{"formula": "amorphous phase of In-Ga-Zn-O with 1:4:1 cation stoichiometry", "case": "O atom (bonded to 1 In, 1 Ga and 1 Zn; 2.66 Å from the defect) at an O vacancy (charge +2; the missing O was bonded to 2 Ga and 1 Zn; nearest metals Zn at 2.0 Å, Ga at 2.4 Å, Ga at 3.0 Å, Zn at 3.5 Å and In at 3.6 Å)", "xc": "r²SCAN", "remark": "not checked against measurements; a learned potential made the glass; without the cell's charged background, about 0.2 eV higher per unit of positive charge; with the core hole its sign may differ", "initial-state ΔBE(O 1s) vs. the O mean in the defect-free film [eV]": -0.58, "O 1s binding energy shift in the initial-state approximation, relative to the same atom without the defect [eV]": 0.19}
{"formula": "amorphous InGaZnO4", "case": "O atom (bonded to 1 In, 1 Ga and 2 Zn; 3.64 Å from the defect) at an O vacancy (charge +2; the missing O was bonded to 1 In, 1 Ga and 2 Zn; nearest metals Zn at 1.9 Å, Ga at 2.0 Å, Zn at 2.4 Å, In at 2.5 Å and Ga at 3.2 Å)", "xc": "r²SCAN", "remark": "not checked against measurements; a learned potential made the glass; without the cell's charged background, about 0.2 eV higher per unit of positive charge; with the core hole its sign may differ", "initial-state ΔBE(O 1s) vs. the O mean in the defect-free film [eV]": 0.36, "O 1s binding energy shift in the initial-state approximation, relative to the same atom without the defect [eV]": -0.30}
{"formula": "amorphous In-Zn-O with In:Zn = 5:1", "case": "O atom (bonded to 2 In and 2 Zn; to 3 In and 1 Zn without the defect; 2.73 Å from the defect) at interstitial H (charge -1; as H on metal; nearest metals In at 1.9 Å, In at 1.9 Å, In at 2.3 Å, In at 3.0 Å and Zn at 3.6 Å)", "xc": "r²SCAN", "remark": "not checked against measurements; a learned potential made the glass; usually not the lowest form at this charge; without the cell's charged background, about 0.2 eV higher per unit of positive charge; with the core hole its sign may differ", "initial-state ΔBE(O 1s) vs. the O mean in the defect-free film [eV]": -0.45, "O 1s binding energy shift in the initial-state approximation, relative to the same atom without the defect [eV]": -0.27}
{"formula": "amorphous In-Zn-O with In:Zn = 1:5", "case": "O atom (bonded to 1 In and 3 Zn; 3.80 Å from the defect) at interstitial H (charge -1; as a hydroxyl; nearest metals Zn at 2.4 Å, Zn at 2.6 Å, Zn at 2.7 Å, Zn at 2.9 Å and Zn at 3.0 Å)", "xc": "r²SCAN", "remark": "not checked against measurements; a learned potential made the glass; it may ionize in a larger cell; metals trap two of the electrons, and in HSE06 such forms are almost never as stable as charge +1; without the cell's charged background, about 0.2 eV higher per unit of positive charge; with the core hole its sign may differ", "initial-state ΔBE(O 1s) vs. the O mean in the defect-free film [eV]": -0.03, "O 1s binding energy shift in the initial-state approximation, relative to the same atom without the defect [eV]": 0.10}